First-principles data

Q: What does SevenNet-l3i5 (machine-learned potential) give for an ultrathin sheet of Sn2PbGe3Se6?
A: The energy of mixing from SnGeSe2 and PbGeSe2 as such sheets is -1.676 meV/atom.